Relaxed structures from a DFT study of interstitial O near the interface of SiO2 on the polar faces of Al0.25Ga0.75N

They can include metastable forms and reference structures, such as a clean host or a free molecule. Learned potentials proposed many of the starting structures, and made any amorphous part.

A periodic cell (Al20Ga59H6N75O74Si33, charge +2), relaxed in r2SCAN:
267
Lattice="11.4786 0 0 -0.4415 11.4701 0 0.8757 -0.6175 24.9292" pbc="T T T"
N 2.283 8.86 0.44
N 8.499 7.041 0.507
N 4.573 11.08 0.614
N 9.407 4.148 0.744
N 3.291 5.732 0.717
N 0.17 6.455 0.718
N 5.423 7.921 0.688
N 7.728 10.326 0.702
N 6.239 4.878 0.764
N 10.719 9.557 0.802
N 1.848 0.432 0.853
N 10.344 1.136 0.893
N 7.205 1.915 0.904
N 1.022 3.402 0.856
N 4.114 2.701 0.971
Ga 10.279 7.696 1.234
Ga 7.243 8.48 1.244
Ga 4.075 9.301 1.23
Ga 3.697 0.86 1.345
Ga 1.92 7.053 1.283
Al 1.021 10.077 1.27
Ga 6.758 0.086 1.358
Ga 8.997 2.377 1.443
Ga 2.772 3.988 1.438
Ga 11.17 4.715 1.374
Ga 8.023 5.362 1.37
Al 5.01 6.173 1.392
Al 9.445 10.844 1.375
Al 0.566 1.662 1.458
Ga 5.881 3.157 1.538
N 10.266 7.719 3.21
N 7.165 8.482 3.211
N 4.098 9.226 3.22
N 1.084 9.987 3.187
N 6.765 0.081 3.298
N 3.707 0.856 3.302
N 0.606 1.645 3.319
N 11.165 4.696 3.308
N 8.023 5.433 3.306
N 5.004 6.214 3.285
N 1.969 7.019 3.263
N 9.419 10.791 3.258
N 8.966 2.401 3.372
N 5.895 3.204 3.438
N 2.797 4.003 3.369
Ga 10.764 9.506 3.849
Ga 1.928 0.327 3.885
Ga 10.312 1.107 3.933
Al 3.255 5.754 3.921
Ga 0.161 6.49 3.889
Ga 8.51 7.229 3.901
Al 5.426 7.991 3.856
Al 2.37 8.768 3.885
Ga 7.653 10.265 3.909
Ga 4.561 11.021 3.925
Ga 7.199 1.867 3.983
Ga 4.103 2.655 3.965
Ga 1.024 3.433 3.96
Ga 9.397 4.199 3.961
Al 6.301 4.97 3.961
N 1.93 0.34 5.828
N 6.318 4.973 5.845
N 3.229 5.761 5.821
N 5.417 8.03 5.772
N 2.399 8.745 5.812
N 10.768 9.517 5.802
N 10.314 1.105 5.866
N 7.188 1.836 5.914
N 4.108 2.65 5.899
N 0.991 3.444 5.89
N 9.443 4.212 5.898
N 0.183 6.457 5.861
N 8.521 7.249 5.853
N 7.622 10.306 5.866
N 4.595 11.01 5.887
Al 1.926 6.99 6.429
Al 6.763 0.083 6.488
Ga 3.694 0.839 6.485
Ga 0.612 1.62 6.48
Ga 8.978 2.391 6.467
Ga 5.893 3.182 6.503
Ga 2.779 3.963 6.465
Al 11.186 4.701 6.466
Ga 8.077 5.465 6.525
Ga 5.006 6.255 6.513
Ga 10.302 7.75 6.463
Ga 7.172 8.508 6.502
Al 4.139 9.256 6.453
Ga 1.05 10.033 6.46
Ga 9.427 10.776 6.456
N 1.931 6.966 8.333
N 6.767 0.102 8.385
N 3.675 0.886 8.439
N 0.652 1.576 8.423
N 8.983 2.381 8.386
N 2.813 3.922 8.401
N 11.189 4.675 8.353
N 10.281 7.778 8.417
N 4.181 9.231 8.369
N 1.068 10.096 8.428
N 9.443 10.766 8.393
N 5.869 3.223 8.455
N 8.041 5.446 8.479
N 5.062 6.249 8.508
N 7.138 8.482 8.47
Al 4.12 2.673 8.948
Ga 0.127 6.47 8.949
Ga 2.384 8.764 8.93
Ga 10.316 1.099 8.988
Ga 7.213 1.903 9.032
Ga 1.038 3.388 9.036
Ga 9.421 4.165 9.02
Ga 3.276 5.689 9.038
Ga 7.666 10.282 9.016
Ga 4.564 11.042 9.032
Al 1.963 0.37 9.059
Al 6.322 4.949 9.136
Ga 8.521 7.242 9.108
Ga 10.787 9.542 9.092
Al 5.424 8.01 9.16
N 4.084 2.735 10.788
N 10.307 1.116 10.891
N 9.447 4.099 10.936
N 0.154 6.501 10.88
N 2.368 8.692 10.868
N 7.705 10.289 10.932
N 2.002 0.397 11.008
N 7.263 1.913 10.981
N 0.992 3.309 10.983
N 3.204 5.725 11.027
N 4.541 11.026 11.016
N 6.324 4.929 11.097
N 8.54 7.246 11.055
N 10.839 9.588 11.101
Al 1.882 6.963 11.211
N 5.351 8.08 11.153
Ga 6.794 0.112 11.531
Ga 3.817 1.004 11.532
Ga 11.209 4.676 11.519
Al 0.559 1.538 11.574
Al 9.023 2.364 11.577
Ga 5.827 3.081 11.583
Ga 2.754 3.898 11.643
Ga 1.199 10.065 11.603
Ga 9.435 10.834 11.578
Ga 8.154 5.411 11.661
Ga 10.333 7.748 11.74
Ga 7.216 8.544 11.703
Al 3.953 9.345 11.668
Ga 4.979 6.219 11.803
O 5.084 1.938 13.011
O 2.702 9.788 13.105
O 11.728 0.948 13.189
H 2.745 3.784 13.172
O 6.957 -0.077 13.298
O 9.328 2.136 13.265
O 11.418 5.117 13.26
H 10.503 7.863 13.27
O 8.732 5.206 13.36
O 7.547 8.909 13.467
O 4.996 6.005 13.618
O 9.103 11.035 13.732
Si 10.314 1.081 13.974
Si 7.517 10.406 14.056
Si 10.119 5.21 14.195
O 3.272 7.69 14.549
Si 5.217 2.25 14.624
O 6.412 3.375 14.733
Si 3.029 9.278 14.668
Si 4.131 6.354 14.936
O 4.436 10.003 14.921
O 3.736 2.722 15.073
O 10.108 6.556 15.13
O 10.184 3.999 15.246
O 2.982 5.23 15.217
O 10.639 1.448 15.509
O 5.596 1 15.559
O 6.948 10.487 15.576
O 1.171 3.222 15.7
Si 2.707 3.739 15.797
O 7.775 5.57 15.831
O 1.907 9.553 15.793
Si 5.392 10.905 15.867
Si 11.088 2.937 16.038
Si 7.141 4.052 16.031
O 5.033 6.597 16.299
Si 8.955 6.659 16.253
O 8.659 8.256 16.498
O 10.939 9.66 16.632
O 8.145 2.993 16.734
O 5.931 4.277 17.087
Si 0.992 9.407 17.139
O 3.062 3.752 17.349
Si 9.495 9.379 17.339
O 4.914 10.567 17.362
O 10.629 3.04 17.596
Si 5.598 5.772 17.614
O 8.632 10.722 17.649
O 9.486 6.141 17.692
O 1.114 7.947 17.877
Si 9.067 2.941 18.082
O 1.47 10.549 18.208
O 6.939 6.288 18.418
Si 3.17 4.603 18.697
O 4.422 5.636 18.702
O 9.912 8.876 18.831
Si 5.396 -0.466 18.918
O 8.885 1.566 18.895
O 1.863 5.535 18.863
Si 8.433 5.768 18.869
Si 8.496 0.007 18.987
O 4.519 0.889 19.128
O 8.573 4.157 19.057
O 6.925 -0.105 19.212
Si 1.422 7.047 19.212
Si 1.711 -0.37 19.734
O 3.395 3.443 19.782
O 4.466 9.715 19.795
O 2.121 1.178 19.956
O 2.615 7.786 20.018
Si 3.597 1.869 20.053
O 11.209 10.877 20.139
O 8.899 6.523 20.217
O 11.605 6.802 20.178
Si 10.01 9.81 20.162
O 8.69 10.723 20.29
Si 3.275 9.095 20.703
O 2.148 10.251 20.792
Si 10.231 7.06 20.965
O 10.207 8.66 21.282
O 4.341 1.959 21.486
O 5.734 -0.219 22.1
O 3.66 8.673 22.242
O 10.133 6.303 22.423
Si 5.228 1.223 22.579
O 8.467 8.742 22.889
O 5.354 4.243 23.214
O 1.53 7.366 23.241
O 6.457 1.995 23.346
O 2.765 4.745 23.319
O 7.382 6.314 23.336
O 6.179 8.71 23.259
O 10.101 2.022 23.393
O 11.539 4.29 23.36
O 1.529 0.934 23.484
O 8.868 4.401 23.52
O 4.681 6.655 23.535
Si 2.691 8.422 23.54
O 10.232 10.506 23.484
O 8.053 -0.316 23.604
Si 9.006 6.2 23.624
O 2.012 9.914 23.643
Ga 5.901 10.46 23.589
O 4.109 0.737 23.737
Ga 1.23 5.626 23.696
Ga 11.258 0.704 23.85
Ga 6.967 3.739 23.794
Si 4.203 5.119 23.845
O 9.213 7.992 23.758
Si 10.268 3.522 23.894
Si 6.148 7.255 23.855
Si 8.751 10.111 23.894
Si 2.702 -0.004 24.022
H 11.558 8.987 24.707
H 8.04 1.262 24.807
H 1.927 2.786 24.76
H 5.064 2.111 24.887

A periodic cell (Al20Ga59H6N75O74Si33, charge +2), relaxed in r2SCAN:
267
Lattice="11.4786 0 0 -0.4415 11.4701 0 0.8757 -0.6175 24.9292" pbc="T T T"
N 2.318 8.821 0.434
N 8.525 7.161 0.495
N 5.45 7.917 0.614
N 4.655 11.087 0.603
N 9.428 4.127 0.686
N 3.316 5.697 0.718
N 0.181 6.42 0.706
N 6.266 4.871 0.75
N 7.793 10.303 0.842
N 1.903 0.395 0.864
N 10.39 1.094 0.932
N 7.251 1.883 0.879
N 1.054 3.37 0.852
N 10.776 9.538 0.856
N 4.151 2.678 0.955
Ga 10.321 7.688 1.24
Ga 4.122 9.274 1.179
Ga 3.748 0.843 1.34
Ga 11.177 4.676 1.342
Ga 8.06 5.381 1.255
Ga 1.939 7.014 1.262
Ga 7.224 8.488 1.299
Al 1.074 10.045 1.283
Ga 6.828 0.071 1.395
Ga 9.045 2.368 1.413
Ga 2.803 3.957 1.431
Al 5.045 6.168 1.356
Al 9.502 10.823 1.443
Al 0.61 1.632 1.456
Ga 5.929 3.152 1.504
N 8.058 5.435 3.245
N 10.296 7.707 3.221
N 4.131 9.218 3.198
N 1.122 9.973 3.203
N 6.798 0.076 3.326
N 3.743 0.844 3.3
N 0.644 1.63 3.324
N 11.191 4.677 3.291
N 5.028 6.212 3.265
N 1.993 7.003 3.254
N 7.178 8.47 3.254
N 9.461 10.777 3.318
N 8.998 2.39 3.36
N 5.929 3.193 3.417
N 2.828 3.985 3.365
Ga 1.964 0.314 3.885
Ga 10.346 1.105 3.937
Ga 1.051 3.421 3.949
Ga 9.415 4.197 3.928
Al 6.338 4.968 3.917
Al 3.284 5.74 3.902
Ga 0.188 6.47 3.875
Ga 8.536 7.209 3.892
Al 5.442 7.979 3.861
Al 2.406 8.751 3.874
Ga 10.806 9.486 3.866
Ga 7.684 10.252 3.927
Ga 4.589 11.005 3.922
Ga 7.232 1.866 3.979
Ga 4.141 2.645 3.952
N 1.952 0.335 5.833
N 6.341 4.969 5.818
N 3.25 5.753 5.811
N 5.43 8.023 5.779
N 2.422 8.736 5.81
N 10.793 9.508 5.82
N 10.335 1.104 5.875
N 7.208 1.833 5.915
N 4.13 2.645 5.894
N 1.011 3.438 5.885
N 9.459 4.208 5.882
N 0.203 6.448 5.857
N 8.541 7.24 5.853
N 7.641 10.3 5.886
N 4.614 11.002 5.89
Al 1.946 6.982 6.42
Al 6.779 0.079 6.488
Ga 3.715 0.835 6.482
Ga 0.634 1.617 6.479
Ga 8.997 2.391 6.463
Ga 5.913 3.183 6.49
Ga 2.799 3.957 6.454
Al 11.202 4.695 6.455
Ga 8.094 5.457 6.514
Ga 5.026 6.244 6.5
Ga 10.321 7.738 6.46
Ga 7.189 8.498 6.499
Al 4.156 9.25 6.456
Ga 1.075 10.025 6.461
Ga 9.449 10.771 6.457
N 11.197 4.673 8.349
N 1.942 6.964 8.331
N 6.775 0.103 8.389
N 3.685 0.886 8.44
N 0.662 1.577 8.427
N 8.991 2.383 8.386
N 5.878 3.225 8.448
N 2.821 3.921 8.397
N 10.292 7.777 8.42
N 4.192 9.231 8.374
N 1.08 10.095 8.433
N 9.454 10.766 8.399
N 8.049 5.445 8.475
N 5.073 6.246 8.502
N 7.147 8.479 8.472
Al 4.13 2.672 8.942
Ga 0.139 6.466 8.944
Ga 2.395 8.763 8.931
Ga 10.326 1.099 8.987
Ga 7.219 1.906 9.028
Ga 1.047 3.388 9.036
Ga 9.431 4.165 9.021
Ga 3.287 5.688 9.033
Ga 7.676 10.281 9.015
Ga 4.571 11.041 9.036
Al 1.973 0.369 9.063
Al 6.328 4.949 9.134
Ga 8.531 7.239 9.104
Ga 10.8 9.541 9.093
Al 5.431 8.007 9.159
N 4.083 2.74 10.785
N 10.304 1.122 10.891
N 9.445 4.107 10.937
N 0.155 6.508 10.879
N 2.369 8.696 10.867
N 7.704 10.294 10.933
N 1.999 0.403 11.013
N 7.258 1.919 10.98
N 0.986 3.318 10.991
N 3.207 5.728 11.025
N 4.536 11.03 11.024
N 6.32 4.934 11.099
N 8.54 7.253 11.054
N 10.84 9.594 11.111
Al 1.885 6.968 11.207
N 5.35 8.084 11.154
Ga 6.792 0.117 11.529
Ga 3.811 1.011 11.536
Ga 11.203 4.686 11.53
Al 0.554 1.541 11.58
Al 9.018 2.37 11.575
Ga 5.823 3.087 11.589
Ga 2.755 3.904 11.638
Ga 1.202 10.07 11.625
Ga 9.432 10.841 11.585
Ga 8.147 5.415 11.662
Ga 10.331 7.752 11.733
Ga 7.212 8.55 11.705
Al 3.948 9.347 11.671
Ga 4.978 6.226 11.813
O 5.06 1.968 13.023
O 2.637 9.792 13.108
O 11.707 0.946 13.191
H 2.736 3.79 13.17
O 6.942 -0.058 13.296
O 9.314 2.144 13.262
O 11.379 5.161 13.266
H 10.474 7.875 13.271
O 8.693 5.238 13.37
O 7.527 8.923 13.468
O 4.984 6.04 13.63
O 9.08 11.044 13.747
Si 10.294 1.089 13.98
Si 7.49 10.418 14.063
Si 10.08 5.242 14.204
Si 5.185 2.282 14.639
O 3.253 7.716 14.559
O 6.364 3.422 14.749
Si 2.976 9.298 14.68
Si 4.111 6.379 14.949
O 4.374 10.057 14.888
O 3.704 2.743 15.103
O 10.147 4.018 15.237
O 2.959 5.251 15.201
O 10.069 6.576 15.157
O 10.617 1.47 15.511
O 5.58 1.029 15.562
O 6.891 10.487 15.573
O 1.136 3.251 15.679
Si 2.668 3.772 15.804
O 1.866 9.554 15.822
O 7.731 5.607 15.855
Si 5.34 10.926 15.856
Si 11.057 2.964 16.033
Si 7.096 4.092 16.05
O 4.995 6.612 16.325
Si 8.91 6.692 16.281
O 8.608 8.288 16.5
O 10.889 9.673 16.637
O 8.113 3.032 16.724
O 5.891 4.301 17.116
Si 0.933 9.405 17.163
Si 9.443 9.412 17.346
O 4.828 10.573 17.337
O 2.975 3.817 17.364
O 10.598 3.083 17.588
O 8.584 10.764 17.618
Si 5.549 5.792 17.654
O 9.432 6.197 17.733
O 1.029 7.938 17.89
Si 9.035 2.985 18.073
O 1.397 10.536 18.248
O 6.887 6.306 18.469
Si 3.091 4.636 18.732
O 4.354 5.658 18.724
O 9.836 8.92 18.845
Si 5.327 -0.436 18.888
Si 8.432 0.058 18.945
O 8.846 1.607 18.867
O 1.779 5.556 18.95
Si 8.391 5.796 18.916
O 6.855 -0.039 19.134
O 4.436 0.91 19.099
O 8.534 4.184 19.055
Si 1.339 7.081 19.256
Si 1.64 -0.372 19.772
O 3.328 3.45 19.79
O 4.419 9.756 19.791
O 2.043 1.183 19.961
Si 3.518 1.872 20.046
O 2.57 7.829 19.988
Si 9.897 9.849 20.186
O 11.149 10.859 20.205
O 8.87 6.493 20.292
O 11.54 6.926 20.264
O 8.606 10.799 20.258
Si 3.235 9.116 20.699
O 2.116 10.279 20.825
Si 10.149 7.141 21.049
O 9.956 8.726 21.333
O 4.275 1.925 21.478
O 5.818 -0.202 22.048
O 6.309 8.074 22.203
O 3.62 8.648 22.219
Si 5.197 1.198 22.542
O 10.11 6.485 22.573
O 5.371 4.158 23.231
O 1.558 7.283 23.244
O 11.492 4.248 23.274
O 2.765 4.662 23.35
O 6.413 1.921 23.367
O 10.223 1.854 23.4
O 8.812 4.026 23.362
O 7.447 6.112 23.449
O 5.887 8.803 23.385
O 8.256 -0.582 23.516
O 1.553 0.85 23.502
O 4.696 6.569 23.522
Si 2.692 8.361 23.538
O 8.564 8.28 23.591
O 10.354 10.257 23.631
Ga 6.035 10.675 23.612
O 4.137 0.624 23.704
Ga 7.053 3.723 23.732
Ga 1.202 5.541 23.674
Si 8.975 6.705 23.697
Si 6.199 7.162 23.719
O 1.996 9.84 23.678
Si 10.241 3.406 23.792
Ga 11.295 0.517 23.875
Si 4.212 5.042 23.851
Si 2.725 -0.081 24.032
Si 8.868 9.806 24.003
H 8.123 1.251 24.783
H 1.956 2.744 24.755
H 11.597 9.011 24.764
H 5.118 2.095 24.87

A periodic cell (Al20Ga59H6N75O74Si33, charge +2), relaxed in r2SCAN:
267
Lattice="11.4786 0 0 -0.4415 11.4701 0 0.8757 -0.6175 24.9292" pbc="T T T"
N 2.317 8.821 0.434
N 8.525 7.162 0.495
N 5.449 7.917 0.614
N 4.654 11.087 0.603
N 9.427 4.127 0.685
N 6.266 4.871 0.75
N 3.315 5.697 0.718
N 0.18 6.42 0.706
N 7.792 10.303 0.842
N 1.903 0.394 0.864
N 10.39 1.094 0.931
N 7.251 1.883 0.879
N 1.053 3.37 0.852
N 10.775 9.538 0.856
N 4.15 2.678 0.955
Ga 10.32 7.688 1.24
Ga 4.121 9.274 1.179
Ga 3.747 0.843 1.339
Ga 11.176 4.676 1.342
Ga 8.059 5.381 1.255
Ga 1.939 7.014 1.262
Ga 7.223 8.488 1.299
Al 1.073 10.045 1.282
Ga 6.828 0.071 1.395
Ga 9.045 2.368 1.413
Ga 2.803 3.957 1.43
Al 5.044 6.168 1.356
Al 9.502 10.823 1.442
Al 0.609 1.632 1.456
Ga 5.928 3.152 1.504
N 8.058 5.435 3.245
N 10.296 7.707 3.22
N 4.13 9.217 3.198
N 1.121 9.973 3.203
N 6.797 0.075 3.326
N 3.742 0.843 3.3
N 0.643 1.629 3.324
N 11.191 4.677 3.291
N 5.028 6.212 3.265
N 1.992 7.003 3.253
N 7.177 8.47 3.254
N 9.46 10.776 3.318
N 8.997 2.39 3.359
N 5.929 3.192 3.417
N 2.827 3.985 3.365
Ga 1.964 0.313 3.885
Ga 10.345 1.105 3.936
Ga 1.051 3.421 3.949
Ga 9.415 4.197 3.928
Al 6.337 4.968 3.916
Al 3.283 5.74 3.902
Ga 0.187 6.47 3.875
Ga 8.535 7.209 3.891
Al 5.441 7.979 3.861
Al 2.406 8.751 3.874
Ga 10.805 9.485 3.866
Ga 7.684 10.252 3.927
Ga 4.589 11.004 3.921
Ga 7.232 1.866 3.978
Ga 4.141 2.645 3.952
N 1.952 0.335 5.832
N 6.34 4.969 5.818
N 3.249 5.753 5.811
N 5.43 8.023 5.779
N 2.422 8.736 5.809
N 10.792 9.507 5.819
N 10.335 1.104 5.875
N 7.208 1.833 5.915
N 4.13 2.644 5.893
N 1.011 3.438 5.885
N 9.459 4.208 5.881
N 0.203 6.448 5.856
N 8.54 7.24 5.853
N 7.641 10.3 5.886
N 4.613 11.002 5.889
Al 1.946 6.982 6.42
Al 6.779 0.079 6.488
Ga 3.715 0.835 6.482
Ga 0.633 1.617 6.479
Ga 8.997 2.391 6.462
Ga 5.913 3.183 6.489
Ga 2.799 3.957 6.454
Al 11.202 4.695 6.455
Ga 8.094 5.457 6.514
Ga 5.026 6.244 6.5
Ga 10.321 7.738 6.459
Ga 7.189 8.497 6.499
Al 4.156 9.25 6.456
Ga 1.074 10.025 6.461
Ga 9.448 10.771 6.456
N 11.197 4.673 8.348
N 1.941 6.964 8.33
N 6.774 0.102 8.389
N 3.685 0.886 8.44
N 0.662 1.577 8.427
N 8.991 2.383 8.386
N 5.877 3.225 8.448
N 2.82 3.921 8.397
N 10.291 7.777 8.419
N 4.191 9.231 8.373
N 1.079 10.095 8.432
N 9.454 10.766 8.399
N 8.048 5.445 8.475
N 5.072 6.246 8.502
N 7.147 8.479 8.472
Al 4.129 2.672 8.942
Ga 0.139 6.466 8.943
Ga 2.395 8.763 8.931
Ga 10.326 1.099 8.987
Ga 7.219 1.906 9.028
Ga 1.046 3.388 9.036
Ga 9.43 4.165 9.021
Ga 3.287 5.688 9.033
Ga 7.675 10.281 9.015
Ga 4.57 11.041 9.035
Al 1.972 0.369 9.063
Al 6.328 4.949 9.134
Ga 8.53 7.239 9.103
Ga 10.8 9.541 9.093
Al 5.431 8.007 9.159
N 4.082 2.74 10.784
N 10.303 1.122 10.89
N 9.445 4.107 10.937
N 0.154 6.508 10.879
N 2.369 8.696 10.867
N 7.704 10.293 10.932
N 1.999 0.403 11.013
N 7.258 1.919 10.979
N 0.986 3.318 10.99
N 3.206 5.727 11.025
N 4.536 11.03 11.024
N 6.319 4.934 11.099
N 8.539 7.252 11.054
N 10.84 9.594 11.11
Al 1.884 6.968 11.206
N 5.349 8.084 11.153
Ga 6.792 0.116 11.528
Ga 3.811 1.011 11.536
Ga 11.203 4.686 11.53
Al 0.553 1.541 11.58
Al 9.018 2.37 11.575
Ga 5.823 3.087 11.589
Ga 2.755 3.904 11.637
Ga 1.201 10.07 11.625
Ga 9.431 10.84 11.585
Ga 8.147 5.415 11.662
Ga 10.331 7.751 11.733
Ga 7.212 8.549 11.704
Al 3.948 9.347 11.671
Ga 4.978 6.226 11.812
O 5.061 1.968 13.023
O 2.637 9.791 13.108
O 11.707 0.946 13.19
H 2.735 3.789 13.169
O 6.942 -0.059 13.295
O 9.314 2.143 13.262
O 11.379 5.161 13.265
H 10.473 7.874 13.271
O 8.694 5.238 13.37
O 7.527 8.922 13.468
O 4.984 6.04 13.63
O 9.08 11.044 13.746
Si 10.294 1.089 13.98
Si 7.49 10.417 14.062
Si 10.08 5.242 14.204
Si 5.186 2.282 14.639
O 3.253 7.716 14.561
O 6.365 3.422 14.749
Si 2.976 9.298 14.68
Si 4.112 6.378 14.949
O 4.374 10.057 14.889
O 3.705 2.742 15.103
O 10.147 4.017 15.236
O 2.96 5.25 15.201
O 10.069 6.576 15.157
O 10.617 1.469 15.511
O 5.581 1.029 15.562
O 6.892 10.486 15.572
O 1.136 3.25 15.677
Si 2.668 3.771 15.803
O 1.865 9.553 15.821
O 7.732 5.606 15.856
Si 5.341 10.926 15.856
Si 11.057 2.963 16.032
Si 7.096 4.091 16.05
O 4.996 6.611 16.325
Si 8.911 6.691 16.281
O 8.608 8.288 16.5
O 10.889 9.674 16.638
O 8.114 3.031 16.724
O 5.891 4.3 17.116
Si 0.933 9.405 17.163
Si 9.442 9.411 17.346
O 4.83 10.573 17.338
O 2.974 3.817 17.364
O 10.599 3.082 17.588
O 8.583 10.763 17.619
Si 5.549 5.79 17.654
O 9.432 6.197 17.733
O 1.028 7.938 17.89
Si 9.036 2.984 18.073
O 1.398 10.535 18.248
O 6.888 6.304 18.469
Si 3.091 4.636 18.732
O 4.354 5.658 18.724
O 9.835 8.919 18.846
Si 5.328 -0.436 18.888
Si 8.432 0.058 18.946
O 8.848 1.606 18.868
O 1.779 5.556 18.949
Si 8.392 5.795 18.916
O 6.855 -0.038 19.136
O 4.435 0.91 19.098
O 8.535 4.183 19.055
Si 1.339 7.081 19.256
Si 1.64 -0.372 19.772
O 3.327 3.45 19.79
O 4.418 9.756 19.791
O 2.042 1.183 19.961
Si 3.518 1.873 20.045
O 2.57 7.829 19.987
Si 9.897 9.848 20.186
O 11.149 10.859 20.204
O 8.87 6.493 20.292
O 11.54 6.925 20.264
O 8.606 10.799 20.259
Si 3.234 9.116 20.698
O 2.115 10.278 20.825
Si 10.15 7.14 21.049
O 9.957 8.726 21.333
O 4.275 1.926 21.478
O 5.817 -0.202 22.048
O 6.308 8.075 22.203
O 3.619 8.647 22.219
Si 5.196 1.198 22.542
O 10.11 6.485 22.573
O 5.37 4.157 23.231
O 1.557 7.283 23.244
O 11.492 4.247 23.274
O 2.765 4.662 23.35
O 6.412 1.921 23.366
O 10.222 1.854 23.4
O 8.812 4.026 23.362
O 7.447 6.112 23.448
O 5.886 8.803 23.385
O 8.255 -0.582 23.515
O 1.552 0.85 23.502
O 4.696 6.569 23.522
Si 2.692 8.361 23.538
O 8.563 8.28 23.591
O 10.353 10.257 23.631
Ga 6.034 10.675 23.612
O 4.136 0.626 23.704
Ga 7.053 3.723 23.732
Ga 1.201 5.541 23.673
Si 8.974 6.705 23.697
Si 6.198 7.162 23.719
O 1.997 9.84 23.677
Si 10.24 3.406 23.792
Ga 11.295 0.517 23.875
Si 4.211 5.042 23.851
Si 2.724 -0.081 24.032
Si 8.867 9.806 24.003
H 8.122 1.251 24.783
H 1.955 2.744 24.755
H 11.596 9.011 24.763
H 5.117 2.095 24.87
